DFT results

When TiNiPt₂AlGa (Pmm2, orthorhombic) (2:2 superlattice) is calculated with PBEsol, the N(E) within ~0.4 eV of E_F is 0.673 states/eV per atom.
We ran WC+SOC on Mg₂Pt₂AlGa (P3̄m1, trigonal) (2:2 superlattice) and found that its N(E) within ~0.4 eV of E_F is 0.319 states/eV per atom.
We ran HSE06 on Hf2TaNbSi2 (Pma2) (1 + 1 superlattice) and found that its N(E) within ~0.4 eV of E_F is 0.421 states/eV per atom.
We ran LDA+SOC on cubic Laves phase LaOs₂ and found that its N(E) within ~0.4 eV of E_F is 1.126 states/eV per atom.